Simulation summary

compound, space group, method, mean distance from Sn to its 3 nearest neighbours [Å]
orthorhombic Sn9Pb3O16, C222, GGA-PBEsol, 2.159